LuRh3In2 in P-3m1, trigonal; r2SCAN; net magnetic moment 0.00 μB/atom
kröhnkite-type Na2Cd(SO4)2·2H2O; r2SCAN+rVV10; net magnetic moment 0.00 μB/atom
manganous fluoride (MnF2) in I4/m, tetragonal; r2SCAN+U; net magnetic moment 0.00 μB/atom
CsW2O6 in Imma, orthorhombic; r2SCAN+U; net magnetic moment 0.11 μB/atom
Ba3Nb2O8 in C2/c; HSE06; net magnetic moment 0.00 μB/atom
Sc2Ni3Sn2 in P-4m2, tetragonal; PBE; net magnetic moment 0.00 μB/atom
ThCr2Si2-type SrCo2Si2; PBE; net magnetic moment 0.00 μB/atom
TiTaGaC in Pnma, orthorhombic; PBE; net magnetic moment 0.00 μB/atom
LaRh3Be2 in P6/mmm; r2SCAN; net magnetic moment 0.00 μB/atom
alpha-germanium(II) telluride in R3m, rhombohedral; r2SCAN+rVV10; net magnetic moment 0.00 μB/atom
RbBa2Nb3O10 in Amm2; r2SCAN; net magnetic moment 0.00 μB/atom
Ra3Pr2O6 in R3; r2SCAN (remark: 4f moments left out); net magnetic moment 0.00 μB/atom
RbTiF5 in P63/m, hexagonal; r2SCAN+U; net magnetic moment 0.00 μB/atom
KNaAs2Te2O12 in P2; r2SCAN+rVV10; net magnetic moment 0.00 μB/atom
ThZrCl8 in C2, monoclinic; r2SCAN+rVV10; net magnetic moment 0.00 μB/atom
Li2TcCl6 in C2/m, monoclinic; r2SCAN+rVV10 (remark: the magnetic order is undecided); net magnetic moment 0.00 μB/atom
ScZrTaB6 in P-6m2; r2SCAN; net magnetic moment 0.00 μB/atom
diboron triselenide (B2Se3) in Pnma, orthorhombic; r2SCAN+rVV10; net magnetic moment 0.00 μB/atom
LuScAl2O6 in Pmc21, orthorhombic; PBE; net magnetic moment 0.00 μB/atom
TiWO4 in I41md; r2SCAN+U; net magnetic moment 0.33 μB/atom
Mn3TeCl4 in R-3m, rhombohedral; r2SCAN+U+rVV10 (remark: the magnetic order is undecided); net magnetic moment 0.62 μB/atom
LiScCl2 in P63/mmc, hexagonal; r2SCAN+rVV10; net magnetic moment 0.00 μB/atom
Lu2SnTe4 in P2/c; r2SCAN+rVV10; net magnetic moment 0.00 μB/atom
CoMn2F6 in P-1, triclinic; r2SCAN+U; net magnetic moment 0.22 μB/atom